Simulation summary

HSE06 run on Sr3Pd2O5 [Immm] finished: theoretical least direct gap = 1.55 eV, theoretical band gap with spin-orbit coupling = 1.47 eV, theoretical least direct gap with spin-orbit coupling = 1.56 eV